At the DFT (r2SCAN) level, a tungsten-for-zinc substitution in ordered Mg0.5Zn0.5O [Pmc21, #26] (ordered alloy) (remark: the spin is unsure) shows a W local moment for q = +2 (PAW sphere) of 1.68 Bohr magnetons, a W local moment for q = +1 (PAW sphere) of 2.06 Bohr magnetons and a W local moment for q = 0 (PAW sphere) of 1.58 Bohr magnetons.
At the DFT (r2SCAN) level, a tungsten-for-silicon substitution in zircon-type ZrSiO4 (remark: the spin is unsure) shows a W local moment for q = +1 (PAW sphere) of 0.73 Bohr magnetons, a W local moment for q = 0 (PAW sphere) of 1.47 Bohr magnetons, a W local moment for q = -1 (PAW sphere) of 2.17 Bohr magnetons and a W local moment for q = -3 (PAW sphere) of 0.86 Bohr magnetons.